First-principles data

compound & symmetry & case & functional & remark & result & measured \\
\hline
Si6CSn2Ge3 & C2 & +0.8% biaxial strain in the (001) plane & HSE06 & - & theoretical band gap 0.48 eV & - \\
ordered AlP0.6Sb0.4 & R3m, No. 160 & - & r²SCAN & without LO-TO splitting & highest phonon wavenumber at q = 0 (without LO–TO splitting) 456 1/cm & - \\
half-Heusler MgPtSb & - & - & r²SCAN & - & unit-cell edge length a 6.288 Å; mass per unit volume 9.113 g/cm3; avg. NN distance r_NN 2.723 Å; average distance between Pt and its 8 nearest neighbours 2.723 Å & a = 6.263 Å (filled zincblende type) \\
CuAgZnSiSTe3 & P1, No. 1 & -0.8% biaxial strain in the (001) plane & r²SCAN & - & strain energy per atom 0.663 meV atom⁻¹; average in-plane stress (tensile positive) -0.516 GPa & - \\
RuIr3 & Cmmm, No. 65 & - & PBEsol+DMFT & - & maximum PM-phase persistent d-shell moment 0.142 μ_B; max. d-shell μ_inst 1.576 μ_B; quasiparticle mass renormalisation 1.071 & - \\
La3ZnAl3Si2 & P-62m, No. 189 & - & r²SCAN & - & ΔE_f -0.58 eV atom⁻¹ & - \\
Sr3SSe2 & P-3m1, No. 164 & - & WC & - & theoretical band gap 2.14 eV & - \\
Cs3RbSe2 & P-4m2 & at 0.5 GPa & r²SCAN & - & static relative permittivity 6.0 & - \\
ordered Ga0.5Al0.5As & Pmm2, No. 25 & - & HSE06 & - & theoretical band gap 2.02 eV & - \\
CdB2SiO6 & R-3, No. 148 & - & MACE-MPA-0 (machine-learned potential) & - & lowest optical phonon frequency at Γ (imaginary shown as negative) 146.6 1/cm & - \\
rutile SnO2 & P42/mnm, No. 136 & +2.4% uniaxial strain along [001] & rigid-ion Morse (force field) & - & strain energy per atom 7.238 meV atom⁻¹; longitudinal stress in uniaxial tension (+) or compression (−) 8.007 GPa & - \\
YGeS & P4/nmm, No. 129 & - & rev-vdW-DF2 & - & ΔE_f -1.53 eV atom⁻¹ & - \\
In7P6Sb & R3m, No. 160 & +4.5% shear strain between [1-100] and [11-20] & r²SCAN & - & avg. NN distance r_NN 2.571 Å; shortest center-to-vertex distance in the P coordination polyhedron 2.540 Å; longest P bond length in the first coordination shell 2.600 Å & - \\
Rb2PoBr6 & I4/m & - & GGA-PBEsol & without LO-TO splitting & highest phonon wavenumber at q = 0 (without LO–TO splitting) 174 1/cm & - \\
Ca3Ga3Si2NbO14 & P321 & - & r²SCAN & - & static relative permittivity 25.1 & static permittivity = 17.5 (langasite type, single crystal, along a, 298 K) \\
NaGeSb & P63mc, No. 186 & -1% biaxial strain in the (0001) plane & vdW-DF-cx & - & strain energy per atom 1.372 meV atom⁻¹; average in-plane stress (tensile positive) -0.761 GPa & - \\
zinc-blende Si0.5Ge0.5 & - & - & LC-ωPBE & - & mean atomic volume 20.4 Å^3/atom & - \\
YLu3Zr2P6 & Amm2 & -0.75% biaxial strain in the (010) plane & PET-OMAD-S (machine-learned potential) & - & strain energy per atom 1.859 meV atom⁻¹; average in-plane stress (tensile positive) -2.047 GPa & - \\
Zr2P2TeSe & Imm2 & - & BEEF-vdW & - & mean atomic volume 20.7 Å^3/atom & - \\
ordered Sn0.5Ge0.5Se2 & C2, No. 5 & -3% uniaxial strain along [100] & GGA-PBEsol & - & theoretical direct band gap 1.090 eV & - \\
Ag2ZnHfTe4 & I-42m, No. 121 & - & GGA-PBEsol & - & incompressibility 49 GPa & - \\
CaY2Al9 & R-3m, No. 166 & - & GGA-PBEsol & - & electron-phonon resistivity at 300 K 34.6 uOhm cm & - \\
ZnHg3S2Te2 & R3m & on the lattice of CdHg3S2Te2 & r²SCAN & - & avg. NN distance r_NN 2.637 Å; average nearest-neighbor distance at the 4-coordinate Zn site 2.696 Å & - \\
VH & Cccm, No. 66 & on the lattice of TaH & LDA & - & theoretical band gap 0.00 eV & - \\
Li2LaBiSe4 & P2/m, No. 10 & - & GGA-PBEsol & - & Debye temperature from elastic constants 222.2 K & - \\
HfCuZn4 & P6/mmm, No. 191 & - & MACE-MPA-0 (machine-learned potential) & - & ΔE_f -0.13 eV atom⁻¹ & - \\
PbTiAlSnO6 & Pm, No. 6 & - & BLYP & - & ΔE_f -2.23 eV atom⁻¹ & - \\
MnCoZn4 & P4/mmm, No. 123 & -2% uniaxial strain along [100] & r²SCAN & doubtful & mean atomic volume 13.4 Å^3/atom & - \\
Ti3InN & Pm-3m & -2% biaxial strain in the (001) plane & r²SCAN & - & lowest optical phonon frequency at Γ (imaginary shown as negative) 164.2 1/cm & - \\
Sc3PdGa2 & P4/mmm, No. 123 & - & PET-OMat-S (machine-learned potential) & - & mean atomic volume 18.7 Å^3/atom & - \\
SrMgPdGe2 & I-4m2, No. 119 & - & GGA-PBEsol & without LO-TO splitting & highest phonon wavenumber at q = 0 (without LO–TO splitting) 281 1/cm & - \\
NbVAl & Imma, No. 74 & - & SevenNet-0 (machine-learned potential) & doubtful: it relaxed to a cell whose proportions differ from the given one's by over 8% & mean atomic volume 15.9 Å^3/atom & - \\